Calculated properties

| formula | space group | functional | result |
|---|---|---|---|
| Sr5Cu2O8 | I4/mmm | r2SCAN | nearest-neighbour bond length d(Cu–O) 1.87 Å; nearest-neighbour bond length d(Sr–O) 2.53 Å |
| MnS$_6$F$_2$ | C2/m, monoclinic | r²SCAN+rVV10 | first-neighbor distance r(S–S) 2.05 Å; nearest-neighbour bond length d(Mn–F) 2.15 Å |
| Ru$_2$YbSi$_2$ | I4/mmm, tetragonal | r2SCAN | nearest-neighbour bond length d(Ru–Si) 2.36 Å; nearest-neighbour bond length d(Yb–Ru) 3.16 Å |
| Rh$_2$S$_3$O$_{12}$ | R-3, rhombohedral | r2SCAN | nearest-neighbour bond length d(S–O) 1.47 Å; nearest-neighbour bond length d(Rh–O) 2.00 Å |
| Li2Hg8In3 | Cmmm | r2SCAN | nearest-neighbour bond length d(Li–Hg) 2.76 Å; nearest-neighbour bond length d(Hg–In) 3.01 Å |
| CuMo2SbO8 | C2/c | r2SCAN | nearest-neighbour bond length d(Mo–O) 1.78 Å; nearest-neighbour bond length d(Sb–O) 2.01 Å; nearest-neighbour bond length d(Cu–O) 2.07 Å |
| Bi2NiMnO6 | P21/c | r²SCAN+U | nearest-neighbour bond length d(Mn–O) 1.92 Å; nearest-neighbour bond length d(Ni–O) 2.05 Å; nearest-neighbour bond length d(Bi–O) 2.31 Å |
| Mg2VO3 | P-3m1 | r²SCAN+U | nearest-neighbour bond length d(Mg–O) 2.09 Å; nearest-neighbour bond length d(V–O) 2.17 Å |
| Pd$_3$NdS$_4$ | Pm-3n, cubic | r2SCAN | nearest-neighbour bond length d(Pd–S) 2.38 Å; nearest-neighbour bond length d(Nd–S) 2.92 Å |
| YTlSe$_2$ | R-3m, rhombohedral | r²SCAN+rVV10 | nearest-neighbour bond length d(Y–Se) 2.87 Å; nearest-neighbour bond length d(Tl–Se) 3.29 Å |
| Ba$_2$GeTe$_2$Se$_2$ | P2$_1$/m, monoclinic | r²SCAN+rVV10 | nearest-neighbour bond length d(Ge–Se) 2.36 Å; nearest-neighbour bond length d(Ge–Te) 2.57 Å; nearest-neighbour bond length d(Ba–Se) 3.30 Å |
| Cu$_2$Ba$_2$P$_2$Te$_2$O$_{13}$ | C2/c, monoclinic | r2SCAN | nearest-neighbour bond length d(P–O) 1.52 Å; nearest-neighbour bond length d(Te–O) 1.87 Å; nearest-neighbour bond length d(Cu–O) 1.92 Å; nearest-neighbour bond length d(Ba–O) 2.71 Å |
| 2H-NbTe$_2$ | - | r²SCAN+rVV10 | nearest-neighbour bond length d(Nb–Te) 2.81 Å |
| MgCdTeSe | R3m | r²SCAN+rVV10 | nearest-neighbour bond length d(Mg–Se) 2.63 Å; nearest-neighbour bond length d(Cd–Se) 2.65 Å; nearest-neighbour bond length d(Cd–Te) 2.78 Å |
| RhTe | P6$_3$/mmc, hexagonal | r2SCAN | nearest-neighbour bond length d(Rh–Te) 2.72 Å |
| BeNa$_2$GeO$_4$ | P2$_1$/c, monoclinic | r2SCAN | nearest-neighbour bond length d(Be–O) 1.61 Å; nearest-neighbour bond length d(Ge–O) 1.73 Å; nearest-neighbour bond length d(Na–O) 2.27 Å |
| Cu4SiP8 | I41/a | r2SCAN | first-neighbor distance r(P–P) 2.18 Å; nearest-neighbour bond length d(Si–P) 2.25 Å; nearest-neighbour bond length d(Cu–P) 2.26 Å |
| Ca2TeO5 | C2/c | r2SCAN | nearest-neighbour bond length d(Te–O) 1.88 Å; nearest-neighbour bond length d(Ca–O) 2.28 Å |
| β-NaHSO$_4$ | - | r2SCAN | nearest-neighbour bond length d(H–O) 1.00 Å; nearest-neighbour bond length d(S–O) 1.45 Å; nearest-neighbour bond length d(Na–O) 2.35 Å |
| pseudo-hollandite Cr$_5$TlS$_8$ | - | r2SCAN | nearest-neighbour bond length d(Cr–S) 2.35 Å; nearest-neighbour bond length d(Tl–S) 3.34 Å |
| Ga$_2$ZnTe$_2$Se$_2$ | P1, triclinic | r²SCAN+rVV10 | nearest-neighbour bond length d(Ga–Se) 2.43 Å; nearest-neighbour bond length d(Zn–Se) 2.46 Å; nearest-neighbour bond length d(Ga–Te) 2.61 Å |
| W$_3$Te$_4$Se$_2$ | P3m1, trigonal | r²SCAN+rVV10 | nearest-neighbour bond length d(W–Se) 2.56 Å; nearest-neighbour bond length d(W–Te) 2.71 Å |
| YbAsO4 | I41/amd | r2SCAN | nearest-neighbour bond length d(As–O) 1.69 Å; nearest-neighbour bond length d(Yb–O) 2.26 Å |
| chlorargyrite (AgCl) | - | r2SCAN | nearest-neighbour bond length d(Ag–Cl) 2.77 Å |
| Sr3TeS2 | P-3m1 | r²SCAN+rVV10 | nearest-neighbour bond length d(Sr–S) 3.05 Å; nearest-neighbour bond length d(Sr–Te) 3.26 Å |
| IrSm$_2$LiO$_6$ | P2$_1$/c, monoclinic | r2SCAN | nearest-neighbour bond length d(Ir–O) 1.93 Å; nearest-neighbour bond length d(Li–O) 2.03 Å; nearest-neighbour bond length d(Sm–O) 2.31 Å |
| LuTlS$_2$ | R-3m, rhombohedral | r2SCAN | nearest-neighbour bond length d(Lu–S) 2.70 Å; nearest-neighbour bond length d(Tl–S) 3.23 Å |
| NaMg(SO4)F·2H2O | P21/m | r2SCAN | nearest-neighbour bond length d(H–O) 0.98 Å; nearest-neighbour bond length d(S–O) 1.45 Å; nearest-neighbour bond length d(Mg–F) 1.94 Å; nearest-neighbour bond length d(Na–F) 2.26 Å |
| AgRbF$_3$ | I4/mcm, tetragonal | r2SCAN | nearest-neighbour bond length d(Ag–F) 2.11 Å; nearest-neighbour bond length d(Rb–F) 3.08 Å |
| alpha-BeH$_2$ | Ibam, orthorhombic | r2SCAN | nearest-neighbour bond length d(Be–H) 1.43 Å |
| NH$_4$LaS$_2$O$_8$ | P2$_1$/m, monoclinic | r2SCAN | nearest-neighbour bond length d(N–H) 1.02 Å; nearest-neighbour bond length d(S–O) 1.46 Å; nearest-neighbour bond length d(La–O) 2.42 Å |
| MgSrF$_4$ | Cmcm, orthorhombic | r2SCAN | nearest-neighbour bond length d(Mg–F) 1.91 Å; nearest-neighbour bond length d(Sr–F) 2.47 Å |